DFT results

Crystal & Space group & System & Functional & Lowest ω_opt(Γ) (< 0 if imaginary) [cm^-1] & Isotropic average of the lattice thermal conductivity tensor at 300 K [W/m-K] & Lattice thermal conductivity (κ_xx + κ_yy + κ_zz)/3 at 300 K with one isotope per element [W/m-K] \\
\hline
iron diboride & Pnma, no. 62 & at p = 10 GPa & DFT (PBEsol) & 265.6 & 64.19 & 67.10 \\